## cluster of 4 Ta atoms on the bare NiAl(110) surface, most favorable stacked or standing-up configuration
r²SCAN+rVV10 results
shortest Ta-Ta distance in the cluster: 2.58 Å
minimum distance to surface Ni atoms: 2.44 Å
Σq_Bader over the cluster atoms: 0.54 e
net spin magnetization of the cluster by Hirshfeld partitioning: 1.1 Bohr magnetons
cluster–support adhesion energy, E_adh (gas-phase cluster fixed in the adsorbed geometry as reference, positive for binding): 9.85 eV